DFT results

We ran DFT-r2SCAN on In substituting for Cu in CuBC4N4 (P-43m) (1 in 4) and found that its net spin magnetic moment per cell is 2 Bohr magnetons.
When the (010) surface of InAl4As3Sb2 (Cm) (4.2 Å film) is calculated with BLYP+D3, the electron affinity is 3.10 eV.
When the (11-20) surface plane of MgHfAs2 (R3m) (5.7 Å thin film) is calculated with DFT-HSE06 (remark: doubtful: it includes the strain energy of another functional's geometry), the E_surf is 1.15 J/m².
We ran DFT-HSE06 on the (100) surface of RbCaCl3 (P4/mbm) (7.4 Å film) and found that its calculated energy band gap is 6.29 eV.
When Ga3Al2N2Sb3 (Cm) is calculated with DFT-PBEsol, the density of electronic states g(E) within roughly 0.2 eV on either side of the Fermi level is 0.148 states/eV per atom, the G_VRH is 24.65 GPa, the polycrystalline Young's modulus (Hill) is 66.17 GPa, the VRH Poisson's ratio is 0.342, the longitudinal acoustic velocity (polycrystalline average) is 4.350 km s⁻¹ and the v_t (polycrystal) is 2.132 km s⁻¹.
We ran HISS on a (11-20) film of InAl2NAs2 (thickness: approx. 8 Å, indexing: ordered cell, substitution: P for outermost As) (remark: doubtful: the k-points may have missed a band edge, or a crossing of bands) and found that its IP is 6.10 eV.
When Ag-site Pb (Pb_Ag) in FeAgCuO4 (C2/c) (1/4 substitution) is calculated with DFT-PBEsol, the density of electronic states g(E) within roughly 0.4 eV on either side of the Fermi level is 0.503 states/eV per atom, the spin polarization ratio near the Fermi energy is -38.83 %, the net spin magnetic moment per cell is 6.907 Bohr magnetons and the highest spin magnetic moment among all atomic sites is 1.749 Bohr magnetons.
When a neutral Hg vacancy (V_Hg) in MnHgSe2 (P6_3/mmc) (32-atom supercell) is calculated with PBEsol+DMFT, the largest persistent d-electron local moment in the paramagnet is 3.126 Bohr magnetons and the largest equal-time local magnetic moment of any d shell is 3.368 Bohr magnetons.
We ran DFT-PBEsol on Mo3Sb (Pm-3n) and found that its formation enthalpy is 0.05 eV atom⁻¹.
We ran HISS on HfTa5C6 (C2/m) and found that its density of electronic states g(E) within roughly 0.4 eV on either side of the Fermi level is 0.218 states/eV per atom.
We ran DFT-HSE06 on a (110) film of Cs2NaTiBr6 (about 8 Å thick, with Cl for the outermost Br) and found that its highest spin magnetic moment among all atomic sites is 0.898 Bohr magnetons.
When a neutral P vacancy (V_P) in ZrP2O6F2 (P-3) (supercell size: 33 atoms, reference: pure elements) is calculated with rev-vdW-DF2, the E_f is 16.17 eV.
We ran DFT-HSE06 on Hf-site Zr (Zr_Hf) (14-fold site) in Hf3Ru4Al (R-3m) (1/12 substitution) and found that its energy of substitution is 0.19 eV.
When Nb2CrFeRu2 (C2/m) is calculated with DFT-r2SCAN (remark: doubtful), the density of electronic states g(E) within roughly 0.4 eV on either side of the Fermi level is 0.960 states/eV per atom, the spin polarization ratio near the Fermi energy is -11.93 % and the highest spin magnetic moment among all atomic sites is 2.365 Bohr magnetons.
When the (110) surface of GaInAs2 (Pmc21) (7.2 Å film) is calculated with DFT-HSE06, the electron affinity is 3.74 eV.
We ran r2SCAN+rVV10 on a neutral Sn vacancy (site 1 of 3) in Pb5Sn3SeTe7 (Cm) (48-atom cell, from the pure elements) (remark: doubtful: it includes the strain energy of another functional's geometry) and found that its E_f is 1.25 eV.
When Au-site In (In_Au) in TiAu4 (C2/m) (1/24 substitution) is calculated with r2SCAN+SOC (remark: doubtful: the average over energy may be far from the value at the Fermi level itself, and can even change the other way), the density of electronic states g(E) within roughly 0.4 eV on either side of the Fermi level is 0.703 states/eV per atom.
We ran DFT-r2SCAN on a neutral Sn vacancy (V_Sn) (site 2 of 3) in Ba2AgZn3Sn4 (P-4m2) (supercell size: 30 atoms, reference: pure elements) and found that its E_f is 0.66 eV.
When Ti-site vanadium in NiAs-type TiSe (1/18 substitution) is calculated with DFT-HSE06, the energy of substitution is 1.27 eV.
We ran r2SCAN+rVV10 on Ni3Sb (Pm-3n) (remark: doubtful: the average over energy may be far from the value at the Fermi level itself, and can even change the other way) and found that its density of electronic states g(E) within roughly 0.4 eV on either side of the Fermi level is 1.072 states/eV per atom.
We ran DFT-HSE06 on SrCaPt2Al6 (Amm2) and found that its calculated energy band gap is 0.00 eV.
We ran BEEF-vdW on ZnP2 (Pna2_1) (remark: doubtful: it includes the strain energy of another functional's geometry) and found that its formation enthalpy is -0.25 eV atom⁻¹. Experiment gives ZnP2 (phase not stated) a formation enthalpy of -24.3 kcal/mol (298 K).
When Pt substituting for Fe (site 1 of 4) in Sc3Fe8Ga (Cm) (1 in 24) is calculated with r2SCAN+rVV10, the density of electronic states g(E) within roughly 0.4 eV on either side of the Fermi level is 0.670 states/eV per atom, the spin polarization ratio near the Fermi energy is -33.77 %, the net spin magnetic moment per cell is 46.56 Bohr magnetons and the highest spin magnetic moment among all atomic sites is 2.590 Bohr magnetons.
When Rb6Ag3Cr3Se2Cl16 (P1) (far pair) is calculated with DFT-PBEsol, the net spin magnetic moment per cell is 7 Bohr magnetons, the highest spin magnetic moment among all atomic sites is 2.778 Bohr magnetons and the E_int of the pair (< 0 for attraction) is -0.142 eV.